Calculated properties

Crystal	Symmetry	Theory	Remark	Formation energy [eV atom⁻¹]
Al3BAs4	#160	r2SCAN	-	-0.33
AgNiP	#216	PBEsol	-	0.04
TiNiGa	#107	r2SCAN+rVV10	-	-0.45
La2CaTiO6	R-3	HSE06	-	-3.44
Ti2PtNiAl2	#187	OFR2	-	-0.70
ZrAlN2	#141	HSE06	-	-1.31
InGa3AlSb5	#44	r2SCAN	-	-0.23
LaAlS2	#31	HSE06	-	-1.62
AlGaTe3	P21/m	LDA	-	-0.28
MoTa2NbC4	#123	r2SCAN	-	-0.52
Ba2Y2Ag2S2TeSe3	#8	PBEsol	-	-1.59
Sc2LiGa3	#156	r2SCAN+SOC	-	-0.55
Ir2Bi2SeS	#4	vdW-DF3-opt1	-	-0.29
Au2P2Se3S	#8	r2SCAN+D3(BJ)	-	-0.06
MnHgSeTe	P3m1	LDA	not the ground state; doubtful: it includes the strain energy of another functional's geometry	0.08
Mg4ZnTe5	R3m	r2SCAN+D4	doubtful: it includes the strain energy of another functional's geometry	-0.94